Calculated properties

formula	system	functional	remark	result
bare α-Al2O3(1-102)	etch step *OH + *OH → *O + H2O(g) (H2O forming from OH and a neighbouring OH; once the site has reacted with 2 HBr), 1.22 nm² cell	r2SCAN+rVV10	the initial surface may have a lower form	highest occupied level of the slab (before the step, relative to vacuum) -7.41 eV; lowest unoccupied level of the slab (before the step, relative to vacuum) -2.73 eV
α-cristobalite SiO2(101) surface with 4.9 single silanol groups/nm²	reaction O-W(NtBu)2(NMe2)* + H2S → O-W(NtBu)2(SH)* + HNMe2 (co-reactant's ligand exchange; following O-H* + W(NtBu)2(NMe2)2 → O-W(NtBu)2(NMe2)* + HNMe2; the grafted W is bonded to one O of the surface), 1.63 nm² surface cell	r2SCAN+rVV10	-	highest occupied level of the slab (before the step, relative to vacuum) -5.58 eV; lowest unoccupied level of the slab (before the step, relative to vacuum) -1.39 eV; change in the cell's outward dipole (at the transition state, from the surface before the step) -0.28 e Å
β-Si3N4(0001) with F and NH coverages of 6.0 and 6.0 nm⁻²	etch step (*N)2SiF2 + HF(g) + H2O(g) → (*N)SiF3 + *NH + H2O(g) (HF breaking the Si-N back bond, with H2O as the proton's relay; once the site has reacted with 1 HF; the site also has a dative bond to *NH2), 1.50 nm² supercell	r2SCAN+rVV10	one edge is a state of the slab's back; other bonds change too	highest occupied level of the slab (after the step, with any gaseous product gone, relative to vacuum) -6.37 eV; lowest unoccupied level of the slab (after the step, with any gaseous product gone, relative to vacuum) -1.75 eV
OH-terminated amorphous InGaZnO4 (6.9 OH nm⁻²)	reaction O-SiMe2(NMe2)* + H2O → O-SiMe2(OH)* + HNMe2 (co-reactant's ligand exchange; following O-H* + SiMe2(NMe2)2 → O-SiMe2(NMe2)* + HNMe2; the grafted Si is bonded to one O of the surface), 1.16 nm² surface cell	r2SCAN+rVV10	one patch of a glass that a learned potential made	highest occupied level of the slab (before the step, relative to vacuum) -5.50 eV; lowest unoccupied level of the slab (before the step, relative to vacuum) -3.66 eV; highest occupied level of the slab (after the step, with any gaseous product gone, relative to vacuum) -6.00 eV; lowest unoccupied level of the slab (after the step, with any gaseous product gone, relative to vacuum) -4.20 eV
clean AlN(11-20)	reaction Ga(C2H5)3(g) → Ga(C2H5)2* + C2H5* (dissociative adsorption; Ga(C2H5)2 goes to the N atom and C2H5 to the Al atom) at two bonded surface atoms (bare Al and bare N), 1.07 nm² cell	r2SCAN+rVV10	its k-points omit Γ, so the gap may be too wide	highest occupied level of the slab (before the step, relative to vacuum) -6.06 eV; lowest unoccupied level of the slab (before the step, relative to vacuum) -2.03 eV
silicon (100) surface in the 2×1 reconstruction with one hydrogen atom at each end of every dimer	etch step (*Si)2(*SiH)Si(OCH3) + HCl(g) → (*Si)2SiCl(OCH3) + *SiH2 (HCl breaking the Si-Si dimer bond), 1.18 nm² supercell	r2SCAN+rVV10	its k-points omit Γ, so the gap may be too wide	highest occupied level of the slab (before the step, relative to vacuum) -5.19 eV; lowest unoccupied level of the slab (before the step, relative to vacuum) -3.55 eV
clean monoclinic ZrO2(001) surface	etch step CH3F(g) → CH3 (on 1 O) + F (on 2 Zr) (CH3F breaking its C-F bond), 1.07 nm² supercell	r2SCAN+rVV10	the surface is metastable, as it has a lower form	highest occupied level of the slab (before the step, relative to vacuum) -7.34 eV; lowest unoccupied level of the slab (before the step, relative to vacuum) -3.37 eV; change in the cell's outward dipole (at the transition state, from the surface before the step) 0.53 e Å
hydroxylated monoclinic HfO2(-111), with 2.3 terminal OH and 2.3 bridging OH per nm²	reaction O-H* + SnCl4 → O-SnCl3* + HCl (first ligand exchange), 1.31 nm² surface cell	r2SCAN+rVV10	-	highest occupied level of the slab (before the step, relative to vacuum) -7.02 eV; lowest unoccupied level of the slab (before the step, relative to vacuum) -2.18 eV; highest occupied level of the slab (after the step, with any gaseous product gone, relative to vacuum) -7.61 eV; lowest unoccupied level of the slab (after the step, with any gaseous product gone, relative to vacuum) -3.59 eV
Si0.5Ge0.5(100)-(2×1):Cl (one Cl per dimer atom)	etch step H(g) → H (on the site's neighbour Si), with the surface's Ge-Si parted (the first reaction of H• near the Ge-Si back bond of (*Si)2(*SiCl)GeCl), near the site: one Si that starts bonded to Si at 2.34, Ge at 2.39, Ge at 2.40 and Ge at 2.40 Å, 1.22 nm² cell	r2SCAN+rVV10	its k-points omit Γ, so the gap may be too wide; one random arrangement of the alloy	highest occupied level of the slab (before the step, relative to vacuum) -6.30 eV; lowest unoccupied level of the slab (before the step, relative to vacuum) -4.82 eV
amorphous Si2N2O with 1.7 NH2, 3.4 OH and 3.4 NH per nm²	reaction NH2* + N2H4 → NHNH2* + NH3 (surface group's replacement), 1.18 nm² surface cell	r2SCAN+rVV10	one patch of a glass that a learned potential made	highest occupied level of the slab (before the step, relative to vacuum) -5.58 eV; lowest unoccupied level of the slab (before the step, relative to vacuum) -1.15 eV; change in the cell's outward dipole (at the transition state, from the surface before the step) 0.25 e Å; Hirshfeld charge of the reacting Si atom (at the transition state) 0.52 e
SiC (4H polytype, (0001) surface, each top Si singly H-terminated)	etch step (*C)3Si• + COF2(g) → (*C)3SiF + COF(g) (the dangling bond taking F from COF2), 0.98 nm² supercell	r2SCAN+rVV10	on the hexagonally stacked one of this polytype's two terraces	highest occupied level of the slab (before the step, relative to vacuum) -5.37 eV; lowest unoccupied level of the slab (before the step, relative to vacuum) -3.63 eV; change in the cell's outward dipole (at the transition state, from the surface before the step) -0.24 e Å